According to harmonic transition-state theory on RPBE//rev-vdW-DF2, CH3CH2I* decomposition to C2H5* + I* over Ru(0001) in the presence of coadsorbed ethylcyclopentadienyl (EtCp) at 1.9 nm⁻² (cell cross-section 1.59 nm^2) (remark: any barrier to entering the layer is left out; further bonds break past the saddle) has a log10 of the reactive sticking coefficient at 300 °C, neglecting site blocking by the layer of -3.9.
At the harmonic transition-state theory on RPBE//rev-vdW-DF2 level, *CH3CH2OH → *CH2CH2OH + *H on CH2CHCH2*-precovered Mo(110), 2.7 CH2CHCH2* nm⁻² (cell cross-section 1.12 nm^2) (remark: any barrier to entering the layer is left out) shows a log10 of the reactive sticking coefficient at 300 °C, neglecting site blocking by the layer of -14.0.
At the harmonic transition-state theory on RPBE//rev-vdW-DF2 level, the reaction Rh(MeCp)(chd)* → Rh(MeCp)* + chd* on Rh(211) precovered with 7.3 CO per nm² (1.78 nm² cell, chd: 1,3-cyclohexadiene) (remark: the saddle has no imaginary mode on a rigid slab; the layer rearranges into a higher form than its reference, and a lower one may exist; the saddle is mainly another motion than the bond's breaking; may be too fast, as any rise to the separated fragments isn't counted) shows a log10 of the reactive sticking coefficient at 300 °C, neglecting site blocking by the layer of -38.7.